DFT results

Formula & System & Theory & Remark & ΔE_rxn (separated reactants → product) [eV] \\
\hline
Si0.5Ge0.5(100)-2×1 capped with one Cl per dimer atom & etch step (*Ge)(*Si)SiCl2 + Cl(g) → (*Si)SiCl3 + *Ge• (Cl• breaking the Si-Ge back bond, from the Si side; once the site has reacted with 1 Cl2), 1.22 nm^2 surface supercell & HSE06-D3(BJ)//r²SCAN+rVV10 & not checked against measurements; includes the strain of a crowded layer; its electronic state is in doubt; one random arrangement of the alloy; without the halogen atom's spin-orbit coupling & -2.32 \\